| Compound | Space group | Case | Functional | Result |
|---|---|---|---|---|
| LaLuAl₂O₆ | R32 | (0001) biaxial strain, ε = -2.4% | HSE06@PBE | calculated VBM–CBM gap 6.77 eV |
| Sn₂GeTe₃ | P-3m1 | uniaxial strain ε = +1% along [0001] | PET-MAD-S 1.6 (machine-learned potential) | mean atomic volume 30.6 Å³ per atom |
| La₂CoO₄ | I4/mmm | (001) biaxial strain, ε = +2.4% | DFT-PBEsol | cell length a 3.856 Å; c-axis lattice parameter 12.43 Å; mass density 7.201 g/cm3; mean NN distance 2.117 Å; shortest O–X distance (X in the first shell) 1.928 Å; longest O–neighbour distance in the first coordination sphere 2.308 Å |
| Hf3SnO8 | Immm | - | r²SCAN+D3(BJ) | calculated VBM–CBM gap 3.45 eV |